At the r²SCAN + spin-orbit coupling level, Ba4OI6 in P63mc shows a hole-band spin splitting of 0.00 meV and an energy separation of the spin-split conduction bands of 0.00 meV.
At the r2SCAN level, CuAu2Zn8 in C2/m shows a Cu-site Vzz of 2.23 ×10²¹ V/m², an asymmetry parameter η of the Cu EFG tensor of 0.68, a magnitude of CQ(Cu) of 11.8 MHz and a highest Cu NQR frequency of 6.36 MHz.